Simulation summary

When an isolated pair of neutral Br and In atoms (lowest electronic state found, classical scattering by the repulsive part of the potential, In striking Br at rest, by laboratory energy) is calculated with scalar-relativistic r2SCAN (remark: not checked against measurements), the stopping cross section due to elastic nuclear collisions at 244 eV is 570 eV Å², the stopping cross section due to elastic nuclear collisions at 731 eV is 1090 eV Å², the stopping cross section due to elastic nuclear collisions at 2437 eV is 2040 eV Å² and the stopping cross section due to elastic nuclear collisions at 7311 eV is 3190 eV Å².

When a C atom (in C12H13Ru; bonded to 2 C and Ru, and to Ru of the surface) of reacted (benzene)(1,3-cyclohexadiene)ruthenium (split into C12H13Ru (on Al and Ru) and H (on Ru)) on bare RuAl(110) (coverage 1.00 per nm²) is calculated with r2SCAN on r2SCAN+rVV10 geometries (remark: other products may be lower), the C Bader charge (ground state) is -0.26 e, the q_Bader(C) with the core hole (hole charge included) is -1.12 e and the increase in the adsorbate's Bader electron population with the core hole (an overestimate of the charge transfer) is 0.91.

When gaseous Ge(OH)(dmap) (name: (1-dimethylamino-2-propoxo)(hydroxo)germanium) is calculated with B2GP-PLYP-D3(BJ)//ωB97X-D3(BJ) (remark: not checked against measurements; the ion is at best metastable), the vertical detachment energy (VDE) of the structurally rearranged anion is 0.67 eV.

When the etch step (*Ge)(*GeF)(*Si)SiF + F2(g) → (*Ge)(*GeF)SiF2 + *SiF (F2 breaking the Si-Si back bond) on F-covered Si0.5Ge0.5(100) surface (2×1, 1 F on each dimer atom) (scission of the 2.35 Å bond at the Si center initially coordinated by one F (1.59 Å), one Si (2.35 Å) and two Ge (2.39, 2.47 Å), 1.22 nm² cell) is calculated with r2SCAN+rVV10 (remark: not checked against measurements; one random arrangement of the alloy), the energy of the product state with respect to the non-interacting reactants is -7.37 eV.

We ran ωB97X-D3(BJ) on gaseous MoF3Cl⁺ (doublet, cation of: chlorotrifluoromolybdenum) and found that its E_ZPE is 0.234 eV, its lowest harmonic vibrational wavenumber is 121 cm⁻¹ and its largest harmonic wavenumber is 838 cm⁻¹.

When gaseous NiI2 (name: nickel diiodide) is calculated with PBE0-D3(BJ)//ωB97X-D3(BJ) (remark: not checked against measurements; not a one-electron transition, so may not be a spectrum's first strong band; probably a little low, as the bonds to iodine come out too short), the EA (vertical) is 3.15 eV and the vertical detachment energy of the anion is 3.22 eV.

We ran transition-state theory on HSE06-D3(BJ)//r2SCAN+rVV10 on acetylacetone (enol) adsorbed on H-terminated Si(100)-(2×1), one H per surface dimer atom (A = 1.18 nm², P = 10 Pa) (remark: not checked against measurements) and found that its log10(equilibrium coverage) of the molecularly adsorbed species at 250 °C, as a fraction of sites and with reactions neglected is -9.5.

When a Zn atom (bonded to 4 O at 1.89 to 2.22 Å) in amorphous InGaZnO_x (In/Ga/Zn molar ratio 2/2/1) (defect-free quenched configuration #2) is calculated with LAK on r2SCAN geometries (remark: such values missed their lab check; a learned potential made the glass), the ⁶⁷Zn quadrupolar coupling constant C_Q is 23.8 MHz.

We ran GGA-PBEsol on rutile-type TiO2 with 2 Sc and 2 Sb substituted on the Ti sublattice per 8-formula-unit cell (stress-free C2/m cell, most stable atomic arrangement found) (remark: not checked against measurements) and found that its frequency of the lowest optical mode at Γ in the 24-atom cell without LO-TO splitting is 98 cm⁻¹ and its maximum zone-center optical frequency ω_max for the 24-atom cell excluding LO-TO splitting is 777 cm⁻¹.

We ran transition-state theory on ωB97M-V//r2SCAN+rVV10 on the reaction SnCl4 → SnCl3* + Cl* on dried amorphous SiO2, with strained, exposed Si and 1.4 free OH per nm² (1.45 nm² cell, gas at 10 Pa) (remark: r2SCAN+rVV10 missed its lab check on sticking probabilities; an unconfirmed saddle; one patch of a glass that a learned potential made; the slab has a lower form; with estimated vibrations) and found that its log10[k(250 °C)/s⁻¹] for the adsorbed precursor state reacting is 6.6.

When the bcc Ta(110) / Si-terminated fluorite CoSi2(111) junction (lower crystal first, 8:5 ratio of surface cells, max. strain 0.8%, 25° between close-packed directions of adjacent crystals) is calculated with r²SCAN (remark: an idealized interface), the interplanar distance across the Ta/CoSi2 interface (Ta lower, CoSi2 upper) is 2.08 Å, the shortest interfacial Ta–Si bond length, lower Ta to upper CoSi2 is 2.45 Å and the shortest interfacial Ta–Co bond length, lower Ta to upper CoSi2 is 2.79 Å.

When the reaction SiI3CH2CHCH2* → CH2CHCH2* + SiI3* on Si-terminated IrSi(011) (axes b < a < c) is calculated with rev-vdW-DF2 (remark: not checked against measurements), the ΔrE for separately adsorbed species is -1.44 eV.

When the isolated neutral Cr–Ir diatomic system (lowest state identified, spin-unrestricted SCF) is calculated with scalar-relativistic r2SCAN, the S² expectation value at an internuclear distance of 0.7 Å is 3.79, the S² expectation value at an internuclear distance of 0.8 Å is 3.78, the S² expectation value at an internuclear distance of 0.9 Å is 3.79, the S² expectation value at an internuclear distance of 1 Å is 3.79, the S² expectation value at an internuclear distance of 1.1 Å is 3.78 and the S² expectation value at an internuclear distance of 1.2 Å is 3.76.

We ran optB88-vdW//rev-vdW-DF2 on the elementary step NC(O)O* + * → CO2* + N* on Cu(111) (remark: not checked against measurements) and found that its ΔrE for separately adsorbed species is 0.24 eV.

When an N atom (bonded to 2 C and Ti; one of 4 alike) of gaseous tetrakis(dimethylamido)titanium (Ti(NMe2)4) (one molecule in free space) is calculated with r2SCAN on r2SCAN+rVV10 geometries, the N Bader charge (ground state) is -1.27 e and the q_Bader(N) with the core hole (hole charge included) is -1.19 e.

We ran B2GP-PLYP-D3(BJ)//ωB97X-D3(BJ) on the reaction PdF2(g) → PdF(g) + F(g) (remark: not checked against measurements; a ground state's spin is unsure) and found that its dissociation energy at 0 K is 2.94 eV.

We ran r2SCAN on r2SCAN+rVV10 geometries on a Cl atom (in ClGe; bonded to Ge) of reacted GeCl4 (split into ClGe (on Ir) and 3 × Cl (on Ir)) on Ir(111)-(2×2) with 0.25 ML of O in fcc sites (adsorbed at a surface density of 0.98 × 10¹⁴ per cm²) (remark: other products may be lower) and found that its Cl Bader charge (ground state) is -0.41 e, its q_Bader(Cl) with the core hole (hole charge included) is 0.09 e and its increase in the adsorbate's Bader electron population with the core hole (an overestimate of the charge transfer) is 0.86.

We ran r²SCAN on an In atom (bonded to 5 O; 2.71 Å from the defect) at interstitial H (charge +1; as a hydroxyl; nearest metals Zn at 2.5 Å, In at 2.5 Å, In at 2.7 Å, In at 2.7 Å and In at 2.8 Å) in amorphous In-Zn-O with In:Zn = 1:2 (remark: such values missed their lab check, which had only other elements; a learned potential made the glass) and found that its ¹¹⁵In nuclear quadrupole coupling constant (C_Q) is 213 MHz and its asymmetry parameter of the nuclear quadrupole interaction is 0.48.

When an O atom (bonded to 1 Ga and 2 Zn; 3.45 Å from the defect) at an O vacancy holding two H (charge +2; as one H on metal and a hydroxyl; the missing O was bonded to 1 In, 1 Ga and 1 Zn; nearest metals In at 2.0 Å, Ga at 2.0 Å, Zn at 2.5 Å, Zn at 2.9 Å and Ga at 2.9 Å) in a-InGaZnO4 (cooling rate 3 K/ps) is calculated with LAK on r2SCAN geometries (remark: such values missed their lab check; a learned potential made the glass), the ¹⁷O NMR quadrupolar coupling parameter C_Q is 3.67 MHz.

We ran HSE06 on r2SCAN geometries on an O atom (bonded to 2 In and 3 Zn at 1.96 to 2.45 Å) in amorphous In-Zn-O with In:Zn = 1:1 (defect-free quenched configuration #1) (remark: such values missed their lab check; a learned potential made the glass) and found that its ¹⁷O NMR quadrupolar coupling parameter C_Q is 1.41 MHz.

When dissociative ionization of gaseous Si(OH)4 by electron impact to give Si(OH)3 + OH⁺ + 2 e⁻ is calculated with PBE0-D3(BJ)//ωB97X-D3(BJ) (remark: not checked against measurements), the thermodynamic energy threshold E_thr at 0 K is 18.58 eV.

When the asymmetric 24.7° tilt grain boundary about [110], (-6 6 5)/(-7 7 1) in bcc Mo is calculated with r2SCAN + Landauer transport (remark: this method missed its lab check), the resistance-area product is 0.885 fΩ m², the average reflection probability R for electrons incident from the (-6 6 5) grain is 51.9 %, the average reflection probability R for electrons incident from the (-7 7 1) grain is 50.7 % and the Landauer conductance per unit area is 0.5793 ×10¹⁵ S/m².

When an O atom (in C8H10O2Ru; bonded to C, and to Ru of the surface; one of 2 alike) of the adsorbed product of the step Ru(dmbd)(CO)3 → Ru(dmbd)(CO)2* + CO* (dmbd = 2,3-dimethylbutadiene) on O-precovered Ru(0001) (0.25 ML, hcp sites, 2×2) (adsorbed at a surface density of 0.99 × 10¹⁴ per cm²) is calculated with PBEsol ΔSCF on r2SCAN+rVV10 geometries (remark: its lab check passed, but had no case like this; the product may have lower forms), the binding energy of the O 1s photoemission line (zero at the Fermi level, calibrated using one measured line) is 531.17 eV.

We ran r²SCAN on F on O's site in amorphous In-Ga oxide (In:Ga = 1:1) (at an O site originally bonded to In at 2.05 Å, In at 2.06 Å, In at 2.09 Å) (remark: a learned potential made the glass; not checked against measurements; one site in one model) and found that its ΔE for filling V_O with ½F2 (q = 0 → +1, EF = E_CBM, negative if favorable) is -4.26 eV and its ΔE for filling V_O with ½F2 (q = +2 → +1, EF = E_CBM, negative if favorable) is -4.91 eV.